Simulation summary

PET-OMAD-S (machine-learned potential) gives Al1 Co1 (space group P2₁3) ([110]–[001] shear strain: +3.6%) a strain energy Es of 3.262 meV atom⁻¹ and a shearing stress of 2.515 GPa.
PET-MAD-S 1.6 (machine-learned potential) predicts that Mo1 Nb1 Si8 W2 (space group P2/m) (+2.25% biaxial strain parallel to (010)) has a strain energy Es of 16.82 meV atom⁻¹ and a mean biaxial stress (tension positive) of 8.612 GPa.